Simulation summary

Compound	Symmetry	Case	Method	Result
In3Al5As8	C2	-	AMSET (on r2SCAN's bands)	electron mobility in the cell 1854.7 cm2/V·s; hole mobility (μ_h) of the cell's absorber 139.0 cm2/V·s
TaV3Cr2B4	I4/m	-	r2SCAN meta-GGA	elastic shear modulus 220.4 GPa; Young's modulus (Y) 518 GPa
TaW4C5	R3m	(01-18) surface	r2SCAN meta-GGA	γ_surf 3.13 J m⁻²
Ta2Bi2O	P4/nmm	-	r2SCAN+rVV10	mass per unit volume 12.77 g/cc; signed distance to the hull of all other phases (positive above) 438 meV atom⁻¹; cohesive energy per atom 5.38 eV/atom; electronic density of states at the Fermi level N(E_F) 0.59 per eV per atom